DFT results

barium titanium oxide (space group Pm$\bar{3}$m), cell parameters taken from PbTiO$_3$ by DFT (PBEsol) → mean nearest-neighbor separation 2.123 Å, mean Ba-site bond distance (CN = 12) 2.773 Å